{"compound": "Mg3Zn3S4Se2", "space_group": "P3m1", "system": "ε = +2% along [1-100], all other strain components zero", "method": "HSE06", "theoretical band gap [eV]": 3.0}
{"compound": "Mn2SnGe", "space_group": "I4mm", "system": "+1% biaxial strain in the (001) plane", "method": "rev-vdW-DF2", "density of states within about 0.2 eV of the Fermi level [states/eV per atom]": 0.725, "mean Fermi velocity [10⁵ m/s]": 1.332}